According to HSE06 hybrid DFT, PaEu2O4Cl (space group P4/mmm) has a magnetic moment of 1.75 μB/atom.
According to r2SCAN+rVV10, CdBiO2Cl (space group C2/m) has a magnetic moment of 0.00 μB/atom.
According to r2SCAN meta-GGA, In(SeO4)(OH) (space group Cc) has a magnetic moment of 0.00 μB/atom.
At the r2SCAN meta-GGA level, Li2PtAs (space group F-43m) shows a magnetic moment of 0.00 μB/atom.